bare W(110), surface W atom (bonded to 10 W, and to Si of the adsorbate; level with the adsorbate-free surface's top heavy atom) beside reacted Si2Cl6 (split into ClSi (on W), Cl2Si (on W) and 3 × Cl (on W)), coverage 0.88 per nm²
functional: r2SCAN ΔSCF on r2SCAN+rVV10 geometries
remark: its lab check passed, but had no case like this; other products may be lower
W 4f7/2 core-level binding energy relative to E$_{F}$ (calibrated against one experimental peak): 31.08 eV
W 4f7/2 relative binding energy (substrate line set to zero): -0.32 eV
initial-state contribution to the substrate-referenced tungsten 4f7/2 binding-energy shift: -0.24 eV
screening component of the substrate-referenced tungsten 4f7/2 binding-energy shift: -0.08 eV